{"compound": "Al2O3 (amorphous, 7.2 surface OH per nm²)", "system": "surface O atom (bonded to 3 Al; accepting an H bond from O; 2.9 Å below the adsorbate-free surface's top heavy atom) beside intact adsorbed Al(NMe2)3, coverage = 0.90/nm2", "method": "HSE06 ΔSCF on r²SCAN+rVV10 geometries", "remark": "its lab check passed, but had no case like this; one small patch, and a learned potential made the glass; the surface is metastable, as it has a lower form; at best metastable, as a reacted form is lower; a bond of the surface opens", "O 1s XPS binding energy referred to the vacuum level of the surface before adsorption and calibrated to a single measured peak [eV]": 536.14, "O 1s binding energy shift relative to the substrate peak [eV]": 0.15}
{"compound": "amorphous Al2O3 between W(110) electrodes with 6.2 more O per nm²", "system": "O atom (bonded to 2 Al at 1.79 to 1.93 Å and 2 W at 2.25 to 2.27 Å; 1.9 Å into the amorphous Al2O3 from the electrode's outer plane) in a stack", "method": "LAK ΔSCF on r²SCAN geometries", "remark": "atoms' shifts narrowly missed their lab check; one small model of the interface; the stack has a lower, rebuilt form; the oxide's binding energies are probably too high", "XPS binding energy of O 1s with respect to the Fermi level, calibrated to a single experimental line [eV]": 531.10}
{"compound": "bare (010) surface of NiSi (space group Pnma, b < a and b < c)", "system": "O atom (bonded to H and C, and to Si of the surface) of intact adsorbed EtOH, coverage = 0.89/nm2", "method": "r²SCAN ΔSCF on r²SCAN+rVV10 geometries", "remark": "its lab check passed, but had no case like this; the thin slab distorts; the surface is metastable, as it has a lower form", "Fermi-referenced O 1s XPS binding energy calibrated to a single measured peak [eV]": 533.88}
{"compound": "α-cristobalite SiO2(101) with 4.9 single silanols per nm²", "system": "O atom (in C4H9AlO; bonded to C and Al; accepting an H bond from O) of the adsorbed product of the step O-AlMe(OiPr)* + H → O-Al(OiPr)(CH2)* + H2 (earlier: AlMe2(OiPr) monomer binds at O-H and loses Me as CH4), coverage 0.61 per nm²", "method": "r²SCAN ΔSCF on r²SCAN+rVV10 geometries", "remark": "its lab check passed, but had no case like this; the product may have lower forms", "O 1s XPS binding energy referred to the vacuum level of the surface before adsorption and calibrated to a single measured peak [eV]": 536.79, "O 1s binding energy shift relative to the substrate peak [eV]": -1.18, "initial-state O 1s chemical shift referenced to the substrate signal [eV]": -0.98, "core-hole screening contribution to the O 1s BE shift relative to the substrate signal [eV]": -0.20}
{"compound": "bare a-InGaZnO4 surface", "system": "surface O atom (bonded to Ga and In, and to O of the adsorbate; 2.3 Å below the adsorbate-free surface's top heavy atom) beside adsorbed atomic O, coverage = 0.86/nm2", "method": "r²SCAN ΔSCF on r²SCAN+rVV10 geometries", "remark": "its lab check passed, but had no case like this; one small patch, and a learned potential made the glass; a bond of the surface opens; less sure, as electrons probably drifted into a level that the hole pulls down", "O 1s XPS binding energy referred to the vacuum level of the surface before adsorption and calibrated to a single measured peak [eV]": 538.02, "O 1s binding energy shift relative to the substrate peak [eV]": 1.99, "core-hole screening contribution to the O 1s BE shift relative to the substrate signal [eV]": 0.15}
{"compound": "HfO2 (amorphous, 6.7 surface OH per nm²)", "system": "O atom (in CH3O3S; bonded to S) of reacted MeSO3H (split into CH3O3S (on Hf) and H (on O)), coverage = 0.84/nm2", "method": "r²SCAN ΔSCF on r²SCAN+rVV10 geometries", "remark": "its lab check passed, but had no case like this; one small patch, and a learned potential made the glass; other products may be lower", "O 1s XPS binding energy referred to the vacuum level of the surface before adsorption and calibrated to a single measured peak [eV]": 536.23, "O 1s binding energy shift relative to the substrate peak [eV]": 1.88, "initial-state O 1s chemical shift referenced to the substrate signal [eV]": 0.63, "core-hole screening contribution to the O 1s BE shift relative to the substrate signal [eV]": 1.25}
{"compound": "a-HfO2 between two TaN(001) contacts", "system": "O atom (bonded to 1 Ta at 2.12 Å and 3 Hf at 2.17 to 2.22 Å; 2.0 Å into the amorphous HfO2 from the electrode's outer plane) in a stack", "method": "PBEsol ΔSCF on r²SCAN geometries", "remark": "atoms' shifts narrowly missed their lab check; one small model of the interface; the oxide's binding energies are probably too high", "XPS binding energy of O 1s with respect to the Fermi level, calibrated to a single experimental line [eV]": 531.71}
{"compound": "clean Cu(111)", "system": "O atom (in Cl3MoO; bonded to Mo, and to Cu of the surface) of reacted MoOCl4 (split into Cl3MoO (on Cu) and Cl (on Cu)), coverage = 1.14/nm2", "method": "RPBE ΔSCF on r²SCAN+rVV10 geometries", "remark": "its lab check passed, but had no case like this; other products may be lower", "Fermi-referenced O 1s XPS binding energy calibrated to a single measured peak [eV]": 530.65}
{"compound": "clean Rh(111)", "system": "O atom (bonded to H and C, and to Rh of the surface) of intact adsorbed iPrOH, coverage = 1.01/nm2", "method": "PBEsol ΔSCF on r²SCAN+rVV10 geometries", "Fermi-referenced O 1s XPS binding energy calibrated to a single measured peak [eV]": 532.59}
{"compound": "Ir(111), with a quarter layer of O in fcc hollows (2×2)", "system": "surface O atom (bonded to H, and to Si of the adsorbate; 1.7 Å above the adsorbate-free surface's top heavy atom) beside reacted SiH3(NiPr2) (split into C6H14NSi (on Ir and O), 2 × H (on Ir) and OH (with O from the slab, with no bond to the surface)), coverage 0.98 per nm²", "method": "r²SCAN ΔSCF on r²SCAN+rVV10 geometries", "remark": "its lab check passed, but had no case like this; other products may be lower", "Fermi-referenced O 1s XPS binding energy calibrated to a single measured peak [eV]": 531.14}
{"compound": "hydroxylated wurtzite ZnO(0001) surface with 5.6 OH per nm² in bridge sites", "system": "surface O atom (bonded to H and Zn, and to In of the adsorbate; donating an H bond to O; 0.5 Å above the adsorbate-free surface's top heavy atom) beside the adsorbed product of the step O-H* + InMe3 → O-InMe2* + CH4, coverage = 0.92/nm2", "method": "HSE06 ΔSCF on r²SCAN+rVV10 geometries", "remark": "its lab check passed, but had no case like this; the slab has an unscreened polarization field; the slab's own field lowers the top's lines by roughly 0.2 eV against the substrate's; the product may have lower forms", "O 1s XPS binding energy referred to the vacuum level of the surface before adsorption and calibrated to a single measured peak [eV]": 534.02, "O 1s binding energy shift relative to the substrate peak [eV]": 0.91}
{"compound": "bare TiN(100)", "system": "O atom (bonded to 2 O) of intact adsorbed O3, coverage 0.86 per nm²", "method": "r²SCAN ΔSCF on r²SCAN+rVV10 geometries", "remark": "its lab check passed, but had no case like this; at best metastable, as a reacted form is lower", "Fermi-referenced O 1s XPS binding energy calibrated to a single measured peak [eV]": 532.89}
{"compound": "H-terminated Si(100)-(2×1) (one H per dimer atom)", "system": "O atom (in C3H7O; bonded to C, and to Si of the surface) of reacted acetone (turned into C3H7O (with H from the slab, on Si)), coverage = 0.85/nm2", "method": "r²SCAN ΔSCF on r²SCAN+rVV10 geometries", "remark": "other products may be lower", "O 1s XPS binding energy referred to the vacuum level of the surface before adsorption and calibrated to a single measured peak [eV]": 536.08}
{"compound": "AlN(10-10), with one OH on each top Al and one H on each top N", "system": "surface O atom (bonded to Al, and to Hf of the adsorbate; level with the adsorbate-free surface's top heavy atom) beside the adsorbed product of the step O-H* + HfCl4 → O-HfCl3* + HCl, coverage 1.08 per nm²", "method": "HSE06 ΔSCF on r²SCAN+rVV10 geometries", "remark": "its lab check passed, but had no case like this; the surface is metastable, as it has a lower form; the product may have lower forms", "O 1s XPS binding energy referred to the vacuum level of the surface before adsorption and calibrated to a single measured peak [eV]": 535.44}
{"compound": "gaseous tetrakis(tert-butoxo)titanium (Ti(OtBu)4)", "system": "O atom (bonded to C and Ti; one of 4 alike), isolated-molecule calculation", "method": "PBEsol ΔSCF on r²SCAN+rVV10 geometries", "vacuum-referenced O 1s core-level binding energy calibrated against one experimental peak [eV]": 536.28, "O 1s binding energy shift relative to O bonded to 2 H in gas-phase H2O [eV]": -3.62}
{"compound": "bare (-111) surface of monoclinic ZrO2", "system": "surface O atom (bonded to H and 2 Zr; 0.1 Å above the adsorbate-free surface's top heavy atom) beside reacted HBr (split into Br (on Zr) and H (on O)), coverage = 0.75/nm2", "method": "r²SCAN ΔSCF on r²SCAN+rVV10 geometries", "remark": "its lab check passed, but had no case like this; other products may be lower", "O 1s XPS binding energy referred to the vacuum level of the surface before adsorption and calibrated to a single measured peak [eV]": 536.65, "O 1s binding energy shift relative to the substrate peak [eV]": 1.50, "initial-state O 1s chemical shift referenced to the substrate signal [eV]": 0.37, "core-hole screening contribution to the O 1s BE shift relative to the substrate signal [eV]": 1.13}